First-principles data

Crystal  Space group  System  Method  Remark  Result
reaction W((CH3)3CN)2(N(CH3)2)2(g) + 2 SiH3CH3(g) → WSi2(s) + 2 CH3C(CH2)CH3(g) + 2 CH3NCH2(g) + 2 HCN(g) + 7 H2(g)  -  -  RPBE//rev-vdW-DF2  this method missed its lab check, putting depositions too far uphill  reaction energy from total electronic energies 6.21 eV; Gibbs free energy of reaction at 200 °C and 1 bar partial pressure of each gas -1.47 eV; Gibbs free energy of reaction at 300 °C and 1 bar partial pressure of each gas -2.80 eV; Gibbs free energy of reaction at 400 °C and 1 bar partial pressure of each gas -4.15 eV
amorphous HfO<sub>2</sub> with 6.7 OH per 100 Å² of surface  -  reaction O-[C5H13O2Si]* + Ru(EtCp)2 → O-Ru(EtCp)* + [C5H13O2Si]EtCp* (Ru(EtCp)2 = bis(ethylcyclopentadienyl)ruthenium) at a full inhibitor layer of trimethoxy(propyl)silane (bound by Si(nPr)(OMe)3 + H* → SiC5H13O2* + CH4O; 2.5 per nm²), less one molecule per cell,, 1.19 nm² supercell, gas pressure 10 Pa  transition-state theory on r2SCAN+rVV10  not checked against measurements; from a constrained structure, not a true saddle; one patch of a glass that a learned potential made; with estimated vibrations  log10 of the frequency factor for reaction of the adsorbed molecule in s⁻¹ at 250 °C 12.5; log10(k/s⁻¹) from the adsorbed state at 250 °C -42.5
clean (110) surface of tungsten  -  reaction Mo(CO)6 → Mo(CO)5* + CO* at a full inhibitor layer of pyrrole (bound by pyrrole → C4H4N* + ½ H2; 4.7 per nm²), lateral cell area: 1.48 nm²  r2SCAN+rVV10  not checked against measurements; the inhibitors move aside, over an unknown barrier  energy of the adsorbed products relative to the separated reactants -0.75 eV
transition state in the aqueous oxidation of the Ge-H bond of GeH(GeH3)2-H (a cluster model of germanium) by H2O2 with HCl  -  3 further explicit waters, etchant at 1 mol/L, its parts already together, one-step oxidation; at this point: Ge-O forms, H-O forms, Ge-H breaks and O-O breaks  B3LYP-D4/C-PCM  -  r(Ge–H_leaving) 1.620 Å; magnitude of the imaginary wavenumber 796 cm-1; length of the partially formed Ge-O bond 3.048 Å; angle of the bond being formed to the leaving-group bond 9 deg
tetragonal (P42/nmc) ZrO2 with Ge on 6.25% of the cation sites, with the dopants filling adjacent cation planes in turn, normal to the polar phase's c axis  -  stress-free, Zr30Ge2O64 cell  r2SCAN+rVV10  not checked against measurements  pseudocubic lattice parameter, shortest axis 5.064 Å; median of the three pseudocubic lattice parameters 5.076 Å; length of the longest pseudocubic cell edge 5.195 Å
O(2×1)/Mo(110) with threefold-hollow adsorption at θ_O = 0.5  -  surface Mo atom (bonded to O and 10 Mo, and to N of the adsorbate; 1.0 Å below the adsorbate-free surface's top heavy atom) beside intact adsorbed BuNH2, adsorbate coverage of 0.89 per nm²  RPBE ΔSCF on r2SCAN+rVV10 geometries  its lab check passed, but had no case like this  molybdenum 3d5/2 electron binding energy below the Fermi level after calibration against a single experimental peak 228.09 eV; ΔBE(Mo 3d5/2) vs. the substrate peak 0.19 eV
clean (110)-oriented RuAl surface  -  C atom (in CO; bonded to O, and to Ru of the surface) of reacted COS (split into CO (on Ru) and S (on Al and Ru)), adsorbate coverage of 1.00 per nm²  PBEsol ΔSCF on r2SCAN+rVV10 geometries  not checked against measurements; other products may be lower  C 1s BE shift (adsorbate-free surface WF added, ref. C bound to O and S in COS gas) -4.71 eV
bare anatase TiO2(101)  -  ordered monolayer of the thiol C12H26S (R-SH → RS* + H*, R = dodecyl, H* on a surface anion), 5.17 molecules per nm², 2 per cell  BEEF-vdW on rev-vdW-DF2 geometries  not checked against measurements; protons moved, so the layer isn't quite the equation's product  energy of reaction per attached molecule starting from the unfunctionalised substrate and the gas (negative if downhill) -0.95 eV
missing silicon atom near the interface of pseudomorphic Si<sub>0.5</sub>Ge<sub>0.5</sub> on Si(001)  -  distance into Si<sub>0.5</sub>Ge<sub>0.5</sub> from interface 1: 4.9 Å, first coordination shell of 2 Ge and 2 Si  r2SCAN  one site in one model; shallow levels aren't counted  stable charge state at the VBM of Si<sub>0.5</sub>Ge<sub>0.5</sub> 0.00 e; stable charge state at the CBM of Si<sub>0.5</sub>Ge<sub>0.5</sub> -2 e
ZnO (P63mc) at a doping level of 2.6×10²¹ cm⁻³ (6.25% substitution of Zn by Nb)  -  regularly spaced neutral dopants, constrained to the pristine r2SCAN cell, no SO coupling  LAK on r2SCAN geometries  not checked against measurements  mean energy of the second-lowest majority-spin Nb d level in the conduction band (above the valence band edge) 4.80 eV; bottom of the second-lowest majority-spin Nb d level in the conduction band (above the valence band edge) 4.32 eV; top of the second-lowest majority-spin Nb d level in the conduction band (above the valence band edge) 5.99 eV; filling of the second-lowest majority-spin Nb d level in the conduction band 0.0 %; share on Nb of the second-lowest majority-spin Nb d level in the conduction band 53 %
interstitial H in amorphous In-Ga oxide (In:Ga = 2:1)  -  mean over samples  r2SCAN  a learned potential made the glass; not checked against measurements; the RPA puts such levels lower in energy  thermodynamic transition level (+1/-1) below E<sub>C</sub> (most favorable site per charge state, only hydride configurations at q = -1) -1.28 eV
gaseous SnHI⁻  -  doublet, anion of: hydridoiodotin  ωB97X-D3(BJ)  -  ZPVE 0.143 eV
the aqueous cleavage of the Si-O bond of Si(OSiH3)(CH3)2-OSiH3 (a cluster model of a low-k organosilicate) by acid hydrolysis with H3O⁺  -  3 further explicit waters, etchant at 1 mol/L, associative path  LC-ωPBE-D3(BJ)/SMD//B3LYP-D4  this method missed its lab check; probably too high, as the hydronium must stay beside the bond  effective activation Gibbs energy at 25 °C (maximum rise above the lowest preceding minimum, reactants included) 88.2 kJ mol⁻¹; log10(k<sub>Eyring</sub>/s⁻¹) per bond at 25 °C with 1 mol/L etchant -2.7
hydroxylated m-ZrO<sub>2</sub>(-111) with 4.5 × 10¹⁴ bridging OH/cm²  -  reaction C2H3O2* + H2 → AcOH + H* at a full inhibitor layer of acetic acid (bound by AcOH + OH* → C2H3O2* + H2O; 4.5 per nm²), 1.33 nm² supercell, gas pressure 10 Pa  transition-state theory on HSE06-D3(BJ)//r2SCAN+rVV10  r2SCAN+rVV10 missed its lab check on layers' densities and losses; with estimated vibrations  E<sub>a</sub> for desorption of the gaseous product (Arrhenius, 250 °C) 1.28 eV; 250 °C desorption rate constant of the gaseous product, as log10(k/s⁻¹) 5.3
initially unpassivated, dimerized germanium (100) in the buckled p(2×2) structure, after adsorbing 9.4 nitrogen atoms per nm²  -  lateral cell area of 1.28 nm²  r2SCAN+rVV10  a rebuilt layer, which a real surface needn't reach; this method missed its lab check on level shifts  valence band maximum of the slab's upper half relative to vacuum -4.81 eV; local LUMO energy in the slab's upper half (vacuum level as zero) -4.00 eV
alpha-quartz SiO<sub>2</sub>  P3<sub>2</sub>21  point defect As<sub>i</sub>  G₀W₀@r2SCAN + r2SCAN relaxation energies  a lower state may be missing; an unsure finite-size correction; the host's gap may be too narrow; not converged with the cell's size; not checked against measurements  (3+/2+) triple donor level above the valence band 2.16 eV; (2+/0) transition level above the valence band 4.12 eV; (2-/3-) triple acceptor level above the valence band 8.44 eV
substitutional C on the O site near the a-SiO<sub>2</sub>/a-InGaZnO<sub>4</sub> interface, model 2  -  2.0 Å from interface 1 on the amorphous InGaZnO<sub>4</sub> side  HSE06  one site in one model; one charge is only metastable; the glass itself may hold the carrier; a nearby site is lower; a lower state of another sort isn't counted; includes a wider rearrangement of the stack; an unsure charge correction; this method missed its lab check  E(+3/+2) − E<sub>V</sub>, with E<sub>V</sub> of amorphous InGaZnO<sub>4</sub> 2.74 eV
AlN  P6<sub>3</sub>mc  Ti_Al at the PSF on the (11-20) plane, 1/2[1-101] shift, net charge +1 in units of the elementary charge  r2SCAN  -  titanium Bader net charge at the nearest site to the fault plane 2.04 e; nearest-neighbour distance of Ti at the site closest to the fault plane 1.919 Å; Bader charge on Ti in the bulk-like region far from the fault 2.05 e; nearest-neighbor distance of Ti far from the fault 1.915 Å
β-Si<sub>3</sub>N<sub>4</sub>(0001) (6.0 NH<sub>2</sub>/nm², 6.0 NH/nm²)  -  Hf atom (in Br3Hf; bonded to 3 Br, and to 4 N of the surface) of the adsorbed product of the step N-H* + HfBr4 → N-HfBr3* + HBr, adsorbate coverage of 0.67 per nm²  r2SCAN ΔSCF on r2SCAN+rVV10 geometries  not checked against measurements; the product may have lower forms; less sure for a transition metal in a compound  initial-state contribution to the hafnium 4f7/2 chemical shift from hafnium with 4 bonded bromine neighbours in HfBr<sub>4</sub> vapour -2.46 eV
RuO⁺ + OH⁻ channel in the electron-impact ion-pair dissociation of gas-phase RuO(OH)  -  -  PBE0-D3(BJ)//ωB97X-D3(BJ)  not checked against measurements; a ground state's spin is unsure  thermochemical threshold E<sub>th</sub>(0 K) 10.77 eV
the gas-phase dissociation TiCl3(NHtBu)⁻ → TiCl2(NHtBu)⁻ + Cl  -  -  ωB97M-V//ωB97X-D3(BJ)  not checked against measurements  0 K dissociation energy 4.98 eV
an O vacancy with added 2 H near the interface of amorphous HfO2 on amorphous InGaZnO4  -  0.8 Å into the amorphous InGaZnO4 from interface 1  HSE06  one site in one model; the passivant doesn't stay bonded at the defect  net spin polarization N↑ − N↓ in charge state +4 0.00 μ_B
the reaction MoN(PF3)2* → Mo(PF3)2* + N* on Mo/N-terminated β-Mo2N(001)  -  -  r2SCAN+rVV10//rev-vdW-DF2  this method puts whole depositions too far uphill  Δ<sub>r</sub>E for separately adsorbed species -0.36 eV
gas-phase reaction SiCl(CH3)3 + SiH3OH → Si(CH3)3(OSiH3) + HCl  -  second reactant: a molecular model of a lone silanol, in its smallest model; surface modeled: silica  ωB97X-D3(BJ)  -  internuclear separation of the reacting Si–Cl bond in the first reactant 2.08 Å; MBO of the reacting Si–Cl bond in reactant 1 1.09; net charge on the Si atom in reactant 1 by Hirshfeld partitioning 0.39 e; separation between the H and O atoms of the second reactant's reacting bond 0.96 Å; MBO of the reacting H–O bond in reactant 2 0.94